Computed values

Compound & Symmetry & System & Functional & Remark & E_f [eV] \\
\hline
In3Al2P4Sb & Cm & neutral In-on-Al antisite (next to 3 P and 1 Sb), 30-atom cell, from the pure elements & r2SCAN+rVV10 & - & 0.21 \\
Ca2Cr3O8 & C2/m & neutral O monovacancy (site 2 of 3), 26-atom supercell, elemental reference states & DFT-r2SCAN & - & 3.12 \\
Ba2GeTe5 & Cm & neutral Te vacancy (site 2 of 4), 32-atom cell, from the pure elements & DFT-PBEsol & - & 0.30 \\
BaBiO6Pt & P312 & neutral Bi self-interstitial, 27-atom supercell, elemental reference states & SevenNet-l3i5 (machine-learned potential) & - & -1.79 \\
C2GeSi9 & Pmm2 & neutral Si monovacancy (site 6 of 9), 48-atom supercell, elemental reference states & DFT-PBEsol & - & 1.73 \\
Mn4FeNi5 & C2/m & neutral Mn vacancy (next to 2 Fe, 4 Mn and 8 Ni), 30-atom cell, from the pure elements & DFT-HSE06 & doubtful: it includes the strain energy of another functional's geometry & 1.15 \\
MoNb11 & C2/m & neutral Nb monovacancy (site 5 of 5), Mo-rich environment, 36 atoms per supercell & SevenNet-l3i5 (machine-learned potential) & - & 2.68 \\
As5In7Sb2 & I-4m2 & neutral In monovacancy (site 3 of 4), 28-atom supercell, elemental reference states & DFT-r2SCAN & - & 2.80 \\
AuBiLa & P6_3/mmc & neutral Bi monovacancy, 36-atom supercell, elemental reference states & vdW-DF2 & doubtful: it includes the strain energy of another functional's geometry & 0.41 \\
MgMnSe2O8 & I-4m2 & neutral Mg-on-Se antisite (site 2 of 2), 36-atom cell, from the pure elements & DFT-r2SCAN & - & -1.47 \\
AgAl3Sc4 & Pmmm & neutral Al on the Sc site (next to 8 Al), 32-atom supercell, elemental reference states & DFT-HSE06 & doubtful: it includes the strain energy of another functional's geometry & 0.98 \\
SrLaTeSe & R3m & neutral Se vacancy, 28-atom cell, from the pure elements & r2SCAN+D3(BJ)-ATM & - & 5.22 \\
Ga3InSTe3 & P3m1 & neutral Te self-interstitial, 32-atom supercell, elemental reference states & HSE06+D3(BJ) & doubtful: it includes the strain energy of another functional's geometry & 1.66 \\
CN4NbZr4 & R-3m & neutral Nb on the Zr site (next to 6 N), 30-atom supercell, elemental reference states & r2SCAN+SOC & - & 1.34 \\
Ca2Cu4Ge3Zn & P-4m2 & neutral Cu monovacancy (site 2 of 3), 30-atom supercell, elemental reference states & DFT-PBEsol & - & 0.96 \\
K3Nb2O9Ti & P-3m1 & neutral K monovacancy (site 2 of 2), 30-atom supercell, elemental reference states & MS1 & doubtful: it includes the strain energy of another functional's geometry & 4.52 \\